compound	space group	theory	remark	ΔH$_{mix}$ from the Im$\bar{3}$m end members Ta and Hf [meV atom⁻¹]
Hf$_{7}$Ta	Im$\bar{3}$m	r²SCAN	doubtful: the cell and its end members may not have kept one structure	36.08